Calculated properties

Calculations on triclinic FeRh7Bi16 (P1) with r2SCAN+rVV10 yield a volume of 24.4 Å³/atom.
With r2SCAN, we obtain for triclinic BaPt2O5 (P-1) a volume of 15.7 Å³/atom.
Calculations on Pt3AgO (C2/m) with r2SCAN yield a volume of 14.8 Å³/atom.
Calculations on tetragonal Zr2VSi (I4/mmm) with r2SCAN yield a formation energy of -0.31 eV/atom.
Calculations on monoclinic TiMo4Ga2 (Pm) with r2SCAN yield a volume of 15.1 Å³/atom.
Calculations on monoclinic CaTiNb2N5 (P21/m) with r2SCAN yield a density of 5.03 g/cm³, a cohesive energy of 6.23 eV/atom and a states at Fermi level of 0.103 per eV per atom.
With r2SCAN+rVV10, we obtain for the hexagonal palladium(II) disulfate (21-30) surface (P63/m) a surface energy of 0.05 J/m2.
With r2SCAN+rVV10, we obtain for the monoclinic LiAlV2S6 (40-1) surface (C2) (remark: perhaps lowered by a distortion) a surface energy of 0.28 J/m2.
Calculations on tetragonal Ga2SiN3 (I-4m2) with r2SCAN yield a density of 5.33 g/cm³, an energy above competing phases of 422 meV/atom, a cohesive energy of 4.56 eV/atom and a states at Fermi level of 0.24 per eV per atom.
With r2SCAN, we obtain for BaW2O7 (I4/mmm) a density of 7.81 g/cm³, an energy above competing phases of 182 meV/atom and a cohesive energy of 6.25 eV/atom.
Calculations on rhombohedral FeMoO3 (R-3) with r2SCAN+U yield a bulk modulus of 164 GPa.
With r2SCAN+rVV10, we obtain for the tetragonal Cd2PF (101) surface (I41/amd) (remark: perhaps lowered by a distortion) a surface energy of 0.56 J/m2.
Calculations on LiTaWN4 (P-1) with r2SCAN yield a density of 8.05 g/cm³ and a cohesive energy of 6.08 eV/atom.
Calculations on monoclinic CuBe2P2N5 (C2) with r2SCAN yield a net magnetic moment of 0.00 μB/atom.
Calculations on orthorhombic Ba2SnGeO6 (P212121) with PET-MAD, harmonic, on a structure that the potential relaxed and DFT didn't yield a lowest optical phonon at Γ (negative if imaginary) by a learned potential of 32 cm⁻¹, a highest phonon at Γ without the LO shift by a learned potential of 771 cm⁻¹, a lowest phonon among the waves that double the cell (negative if imaginary) by a learned potential of 17 cm⁻¹, a most imaginary phonon (negative, or 0 if there is none) by a learned potential of 0 cm⁻¹, a top of the phonon spectrum by a learned potential of 785 cm⁻¹ and a mean phonon frequency by a learned potential of 317 cm⁻¹.
Calculations on orthorhombic SnRu2Se4 (Aea2) (NM calculation) with r2SCAN+rVV10 yield a volume of 20.8 Å³/atom.
Calculations on orthorhombic CaNbO3 (Pnma) (double counting: following, bands: pbesol, kelvin: 600) with PBEsol+DMFT at 600 K, paramagnetic yield a paramagnet's gap by DMFT of 0.0 eV, a mass enhancement by DMFT of 1.40, an electronic heat capacity coefficient γ by DMFT, per formula unit of 7.5 mJ/(mol K²), a paramagnet's largest lasting local moment along one axis by DMFT of 0.30 μB and a largest instantaneous local moment along one axis by DMFT of 1.50 μB.
With r2SCAN, we obtain for tetragonal VPdGe (I-4m2) a bulk modulus of 131 GPa.
With DD-RSH-CAM, we obtain for cubic aluminum phosphate (I-43m) a calculated excess of the least direct gap over the band gap by DD-RSH-CAM of 0.00 eV.
Calculations on triclinic Rb2FeAl3 (P-1) with r2SCAN yield a largest atomic moment of 1.64 μB, a magnetisation of 0.00 T, a size of the spin polarisation at Fermi level of 0.00 % and a lead of parallel spins over the best other order of -23 meV per magnetic atom.
With r2SCAN, we obtain for orthorhombic Al2SnSi2 (Pmma) a density of 3.67 g/cm³, an energy above competing phases of 79 meV/atom, a cohesive energy of 3.88 eV/atom and a states at Fermi level of 0.23 per eV per atom.
With r2SCAN, we obtain for tetragonal V7Co5H10 (P4/mmm) a largest atomic moment of 1.99 μB, a magnetisation of 0.69 T and a size of the spin polarisation at Fermi level of 11 %.
Calculations on cubic zinc aluminum selenide (Fd-3m) with r2SCAN, harmonic yield a lowest optical phonon at Γ (negative if imaginary) by r2SCAN of 92 cm⁻¹, a highest phonon at Γ without the LO shift by r2SCAN of 385 cm⁻¹, a lowest phonon among the waves that double the cell (negative if imaginary) by r2SCAN of 54 cm⁻¹, a most imaginary phonon (negative, or 0 if there is none) by r2SCAN of 0 cm⁻¹, a top of the phonon spectrum by r2SCAN of 387 cm⁻¹ and a mean phonon frequency by r2SCAN of 187 cm⁻¹.
With r2SCAN+rVV10, we obtain for the (11-22) surface of Fr2Te (P63/mmc) (remark: perhaps lowered by a distortion) a surface energy of 0.26 J/m2.
With r2SCAN+rVV10, we obtain for LaMg2MnGaP4 (P21/m) a calculated band gap of 0.00 eV.
Calculations on triclinic copper iron selenide (P1) with r2SCAN+rVV10 yield a formation energy of -0.32 eV/atom.
With r2SCAN, we obtain for monoclinic Ni4Ge3Si (P21/m) a shear modulus of 75 GPa and a Young's modulus of 195 GPa.
Experimentally, Cr3C2 (Pnma) has a density of 6.68 g/cm³ (orthorhombic, X-ray density) and a cohesive energy of 5.67 eV per atom (orthorhombic, atomization energy from thermochemical data at 298 K). With r2SCAN, we obtain for Cr3C2 (Pnma) a density of 6.71 g/cm³, a cohesive energy of 5.14 eV/atom and a states at Fermi level of 0.47 per eV per atom.
Calculations on MnAu6Zn (Cm) with r2SCAN yield a net magnetic moment of 0.00 μB/atom.
Calculations on La2Y2Te7 (C2/m) (no spin) with r2SCAN+rVV10 yield a density of 6.56 g/cm³, a cohesive energy of 4.77 eV/atom and a states at Fermi level of 0.063 per eV per atom.
With HSE06, we obtain for TiVO4 (Cm) a density of 4.04 g/cm³.
With r2SCAN, we obtain for hexagonal YCo2Cu3 (P6/mmm) a bulk modulus of 130 GPa.